{"compound": "MgRhF₆", "space_group": "P3", "method": "PBEsol", "magnetic moment [μB/atom]": 0.12}
{"compound": "CoPdAs", "space_group": "F-43m", "method": "LDA", "lowest optical phonon at the zone centre (negative if imaginary) [cm⁻¹]": 206.8}
{"compound": "rhodochrosite (MnCO₃)", "system": "+2% uniaxial strain along [0001]", "method": "mBJ", "largest spin moment on one atom [μB]": 4.602, "expt.": "unstrained MnCO3 (calcite, R-3c): ordered moment 5 μB (for Mn)"}
{"compound": "Ti₃Sn", "space_group": "Pm3̄m", "system": "on the lattice of Sc3Sn", "method": "PBEsol", "calculated band gap [eV]": 0.00}